First-principles data

Task: estimate the DFT (r2SCAN) result for scandium magnesium manganese phosphide (Sc2MgMn3P3) (Amm2, #38).
Answer: volume 15.4 A^3/atom

Task: estimate the r2SCAN+rVV10 result for barium nickel zinc silicide (BaNi3ZnSi4) (Cmcm, #63) (no spin).
Answer: volume 15.4 A^3/atom

Task: estimate the DFT (r2SCAN) result for rubidium lithium iron telluride (RbLiFeTe2) (I-4m2, #119).
Answer: volume 29.9 A^3/atom

Task: estimate the DFT (r2SCAN) result for rubidium beryllium iron fluoride (RbBe3FeF9) (P-6, #174).
Answer: volume 13.8 A^3/atom